Q: What does r2SCAN give for Si: the Si(001) surface with 1 Br, 1 Cl, 1 Si and 1 H added, structure d3ad27?
A: The energy from the start is -0.86 eV.